{"compound": "TaMo2 intermetallic", "space_group": "I4/mmm, tetragonal", "system": "at the lattice parameters of WMo2", "method": "r2SCAN", "D(E) averaged from about 0.2 eV below to about 0.2 eV above E_F [states/eV per atom]": 0.394, "mean Fermi velocity ⟨v_F⟩ [10⁵ m/s]": 8.465}
{"compound": "Lu", "space_group": "P63/mmc", "method": "PW91", "D(E) averaged from about 0.2 eV below to about 0.2 eV above E_F [states/eV per atom]": 1.635, "mean Fermi velocity ⟨v_F⟩ [10⁵ m/s]": 3.156}
{"compound": "PtAgCu2", "space_group": "I-4m2", "method": "PBE", "D(E) averaged from about 0.2 eV below to about 0.2 eV above E_F [states/eV per atom]": 0.346, "mean Fermi velocity ⟨v_F⟩ [10⁵ m/s]": 7.542}
{"compound": "AlB2-type ZrB2", "space_group": "P6/mmm", "system": "-1.6% biaxial strain in the (11-20) plane", "method": "PBE", "D(E) averaged from about 0.2 eV below to about 0.2 eV above E_F [states/eV per atom]": 0.102, "ΔE vs. the undeformed cell [meV per atom]": 10.63, "mean in-plane normal stress in the tension-positive convention [GPa]": -10.17}
{"compound": "Mg2Zn intermetallic", "space_group": "Fm-3m, cubic", "method": "PW91", "D(E) averaged from about 0.2 eV below to about 0.2 eV above E_F [states/eV per atom]": 0.479, "mean Fermi velocity ⟨v_F⟩ [10⁵ m/s]": 9.186}
{"compound": "TiOs intermetallic", "space_group": "Pm-3m, cubic", "system": "at the lattice parameters of HfOs", "method": "PBEsol", "D(E) averaged from about 0.2 eV below to about 0.2 eV above E_F [states/eV per atom]": 0.224, "polycrystalline shear modulus in the Voigt-Reuss-Hill approximation [GPa]": 87.07, "VRH-averaged elastic modulus E [GPa]": 212.0, "c11 [GPa]": 280.7, "c12 [GPa]": 47.28, "c44 [GPa]": 71.46}
{"compound": "TiTaC (titanium tantalum carbide)", "space_group": "P3m1, trigonal", "method": "LDA", "D(E) averaged from about 0.2 eV below to about 0.2 eV above E_F [states/eV per atom]": 0.992, "mean Fermi velocity ⟨v_F⟩ [10⁵ m/s]": 2.641}
{"compound": "W7Mo intermetallic", "space_group": "P-4m2, tetragonal", "method": "r2SCAN", "D(E) averaged from about 0.2 eV below to about 0.2 eV above E_F [states/eV per atom]": 0.295}